Computed values

Formula & Space group & System & Functional & Remark & Result \\
\hline
YAuO$_{2}$ & R$\bar{3}$m & - & DFT-PBEsol & - & bulk modulus 126 GPa \\
Co$_{10}$NiPtAl$_{4}$ & Imm2 & - & EAM (force field) & - & shear modulus (Hill average) 43.82 GPa; Young's modulus (Hill average) 119.7 GPa; highest zone-centre vibration of the computed cell 336.0 cm⁻¹; energy of mixing from Co5NiAl2 and Co5PtAl2 in the Amm2 structure -0.789 meV/atom; Poisson's ratio (Hill average) 0.366; longitudinal speed of sound in a polycrystal 5.106 km/s \\
ordered Hf$_{0.5}$Zr$_{0.5}$Fe$_{2}$ & F$\bar{4}$3m & - & PBEsol+DMFT & - & largest lasting moment of a d shell in the paramagnet 0.791 μB; largest instantaneous moment of a d shell 1.961 μB \\
titanium monoselenide(110) slab & Pnma & 9.0 Å slab & r²SCAN+SOC & - & work function 4.0 eV \\
Sc$_{8}$Ta & I4/mmm & $\mathrm{Sc_{i}}$ (q = 0), 27-atom host supercell, Ta-rich regime & DFT-r2SCAN & - & formation energy 2.3 eV \\
Au2Zn2In & I4/mmm & - & PET-OMat-S (machine-learned potential) & - & formation energy -0.2 eV per atom \\
CrTiSiN & R3m & - & PET-OMat-S (machine-learned potential) & - & formation energy -0.7 eV per atom \\
RbSbO$_{2}$ & C2/c & $\mathrm{V_{Sb}}$ (q = 0), 32-site supercell & DFT-r2SCAN & - & net spin moment of the cell 1 μB; largest spin moment on one atom 0.201 μB \\
manganese antimonate & P$\bar{3}$1m & $\mathrm{Mn_{i}}$ (q = 0), 27-site supercell & AM05 & - & net spin moment of the cell 20 μB; largest spin moment on one atom 3.906 μB \\
Y$_{6}$FeIn$_{2}$ & P$\bar{6}$2m & - & DFT-PBEsol & - & density of states within about 0.4 eV of the Fermi level 1.260 states/eV per atom; largest spin moment on one atom 0.187 μB \\
ordered Sc$_{3}$In$_{0.5}$Ga$_{0.5}$ & P4/mmm & $\mathrm{Sn_{Ga}}$, 1/4 substitution & MS1 & doubtful: it includes the strain energy of another functional's geometry & substitution energy -0.5 eV \\
infinite-layer LaNiO$_{2}$ & - & $\mathrm{Ce_{La}}$, 1/8 substitution & MVS & doubtful & density of states within about 0.4 eV of the Fermi level 0.289 states/eV per atom; spin polarisation near the Fermi level -24.94 %; net spin moment of the cell 6.074 μB; largest spin moment on one atom 0.892 μB \\
ordered AlAs$_{0.2}$Sb$_{0.8}$(100) slab & Imm2 & 6.4 Å slab & HSE12s+SOC & - & ionization energy 5.4 eV \\
tin monosulfide & Amm2 & $\mathrm{N_{S}}$ (4-fold site), 1/12 substitution & HSEsol & - & density of states within about 0.4 eV of the Fermi level 0.136 states/eV per atom \\
TiRuRhIn & F-43m & (110) surface, 8.8 Å film & DFT (LDA) & - & density of states within about 0.2 eV of the Fermi level 0.594 states/eV per atom \\
BiSO$_{3}$F(010) slab & P2$_{1}$/m & 14.2 Å slab & HSEsol+SOC & - & theoretical band gap 3.2 eV \\